Computed values

We ran SOGGA on MnNi5Ga4 (P4/mmm) (at 20 GPa) and found that its V/N is 10.7 Å3/atom.